Computed values

Calculations on technetium substituting for aluminum in α-aluminum(III) oxide (space group R-3c, #167) (charge 0, spin 1, about C1 symmetry, nucleus: Al with 6 O at 1.85 to 1.96 Å, 2.84 Å from the atom with the most spin) with HSE yield a ²⁷Al CQ of -1.85 MHz, an asymmetry parameter of the electric-field-gradient (EFG) tensor of 0.55, a spin density integrated over the atom's Voronoi cell of 0.002 electrons, a s-orbital spin population in the atom's PAW sphere of 0.001 electrons, a p-orbital spin population in the atom's PAW sphere of -0.001 electrons and a d contribution to the site's PAW-sphere spin magnetisation of 0.001 electrons.

Calculations on Sb on N's site in wurtzite AlN (space group P63mc) (charge -1, spin 1/2, about Cs symmetry, nucleus: Al with 4 N at 1.86 to 1.93 Å and 1 Al at 2.63 Å, 2.63 Å from the atom with the most spin, mean of 2 alike) with PBEsol on HSE06 geometries yield a ²⁷Al CQ of 2.92 MHz and a spin density integrated over the atom's Voronoi cell of 0.085 electrons.